{"formula": "MoPt2-type VPt2", "sg": "Immm", "xc": "MACE-MPA-0 (machine-learned potential)", "remark": "without LO-TO splitting", "highest optical phonon frequency at Γ [cm⁻¹]": 216}